Calculated properties

When barium-doped ZrO2 in the polar Pca2_1 phase, Ba on 6.25% of cation sites with compensating V_O on 3.12% of O sites (epitaxially strained to the (001) plane of the polar phase at -2% biaxial strain, in its own lowest-energy orientation, single Zr30Ba2O62 SQS) is calculated with DFT-r2SCAN (remark: not checked against measurements), the energy relative to the polar orthorhombic Pca2_1 film is -21.0 meV per formula unit.